Calculated properties

| compound | symmetry | case | theory | mean change in bond length after relaxation, relative to the as-cut structure [%] | maximum internuclear distance across the wire [Å] |
|---|---|---|---|---|---|
| Pd2Al3 | P-3m1 | free-standing 1.25 nm diameter [0001] nanowire, 40 atoms per repeat, as Al24Pd16 | DFT-r2SCAN | -1.1 | 11.9 |